DFT results

r²SCAN gives a C vacancy with added 2 H near the interface of SiO2 on the polar faces of 4H-SiC (interface 1 (SiO2 on the silicon face, (0001), of 4H-SiC), 3.8 Å into the 4H-SiC) (remark: one site in one model; not checked against measurements) a binding energy (positive if bound) relative to 2 separate atoms of interstitial H 7.0 Å into the 4H-SiC (Fermi level at the VBM of 4H-SiC) of 2.33 eV, a binding energy (positive if bound) relative to 2 separate atoms of interstitial H 7.0 Å into the 4H-SiC (Fermi level at mid-gap of 4H-SiC) of 5.01 eV and a binding energy (positive if bound) relative to 2 separate atoms of interstitial H 7.0 Å into the 4H-SiC (Fermi level at the CBM of 4H-SiC) of 2.07 eV.